| Crystal | Space group | Case | Functional | Specific surface energy [J m-2] |
|---|---|---|---|---|
| AuCu I(201) | - | - | DFT-r2SCAN | 1.26 |
| MnCoAl | I4mm | (105) surface | DFT-r2SCAN | 2.02 |
| HfRb2Te3O12(11-20) | R-3m | - | DFT-r2SCAN | 1.15 |
| ZrCuSi2 | P4/nmm | (112) surface | DFT-r2SCAN | 1.81 |